Simulation summary

| Formula | Space group | System | Functional | Remark | γ_surf [J/m²] |
|---|---|---|---|---|---|
| TaNO | I41md | (100) surface, 7.8 Å film | r2SCAN+rVV10 | - | 1.24 |
| (100) orthorhombic LaCo2AsN surface | Cmcm, orthorhombic | 7.5 Å film | DFT-PBEsol | - | 1.58 |
| (311) cubic Pt3Al surface | - | 3.5 Å film | HISS | doubtful: it includes the strain energy of another functional's geometry | 2.21 |
| (101) tetragonal ZrNb2N surface | P4/nmm, tetragonal | 9.4 Å film | hybrid DFT (HSE06) | doubtful: it includes the strain energy of another functional's geometry | 2.51 |
| (010) monoclinic ScInZnSe3 surface | P21/m, monoclinic | 3.9 Å film | HSEsol | doubtful: it includes the strain energy of another functional's geometry | 0.38 |
| (100) tetragonal ordered Mg0.25Zn0.75O surface | I4/mmm, tetragonal | 4.3 Å film | HISS | doubtful: it includes the strain energy of another functional's geometry | 0.85 |
| YScSb | P4/nmm | (100) surface, 4.3 Å film | MACE-MPA-0 (machine-learned potential) | - | 1.01 |
| (11-20) rhombohedral PtAg3 surface | R-3m, rhombohedral | 8.4 Å film | r2SCAN+SOC | doubtful: it includes the strain energy of another functional's geometry | 1.32 |
| (001) orthorhombic Ta6Mo5Co surface | Immm, orthorhombic | 13.5 Å film | hybrid DFT (HSE06) | doubtful: it includes the strain energy of another functional's geometry | 3.19 |
| (11-20) rhombohedral Sc2BiS surface | R-3m, rhombohedral | 7.6 Å film | DFT (r2SCAN) | - | 0.89 |
| (10-10) trigonal WTiC2 surface | P31m, trigonal | 14.8 Å film | hybrid DFT (HSE06) | doubtful: it includes the strain energy of another functional's geometry | 1.63 |
| (100) orthorhombic HCdOF surface | Pmn21, orthorhombic | 12.1 Å film | SevenNet-l3i5 (machine-learned potential) | - | 0.61 |